According to RPBE//rev-vdW-DF2, Ni(CH2CHCH2)2* → Ni(CH2CHCH2)(CH2CHCH)* + H* on the Al-terminated Ni2Al3(10-11) surface (remark: this method puts whole depositions too far uphill) has a reaction energy (each species adsorbed separately) of -0.67 eV. At the r²SCAN+rVV10//rev-vdW-DF2 level, the NiSi(010) surface step SiFI2(ad) → SiFI(ad) + I(ad) (Ni/Si-terminated, cell edges b < a < c) (remark: not checked against measurements) shows a reaction energy (each species adsorbed separately) of -1.05 eV. According to optB88-vdW//rev-vdW-DF2, the dissociation of adsorbed HCOOH into adsorbed HCOO and H on Cl-precovered Rh(211) (5.6 Cl atoms per nm²) (slab cell with a surface area of 1.07 nm²) (remark: not checked against measurements) has a reaction energy (each species adsorbed separately) of -0.09 eV. According to rev-vdW-DF2, the dissociation of adsorbed CH2CCC to adsorbed CHCCC and H on Sc/Si-terminated ScSi(010) (unit cell with c < a < b) (remark: not checked against measurements) has a reaction energy (each species adsorbed separately) of 0.41 eV. According to r²SCAN+rVV10//rev-vdW-DF2, the elementary step CCCHCC* → CCHCC* + C* on the Al/Cu-terminated (101) surface of θ-CuAl2 (remark: not checked against measurements; the surface itself rearranges) has a reaction energy (each species adsorbed separately) of 0.95 eV. At the RPBE//rev-vdW-DF2 level, *CHCHCHCHCH + *O → *CHCHCHCHC + *OH on Pt(111) (remark: not checked against measurements) shows a reaction energy (each species adsorbed separately) of -0.13 eV. At the rev-vdW-DF2//r²SCAN+rVV10 level, the reaction O-Hf(C5H5)(NMe2)2* + O → O-HfO(C5H5)(NMe2)* + NMe2 (ligand's substitution by a radical; following O-H* + HfCp(NMe2)3 → O-Hf(C5H5)(NMe2)2* + HNMe2; the grafted Hf is bonded to one O of the surface) on α-cristobalite SiO2(101) surface with 4.9 single silanol groups/nm² (A_cell = 1.63 nm²) (remark: not checked against measurements) shows a reaction energy (from the separated reactants to the separated products) of -2.56 eV. At the RPBE//rev-vdW-DF2 level, the dissociation of adsorbed Co(acac) into Co* and acac* on Co/Si-terminated CoSi2(110) (acac: acetylacetonate) (remark: this method puts whole depositions too far uphill) shows a reaction energy (each species adsorbed separately) of -0.80 eV.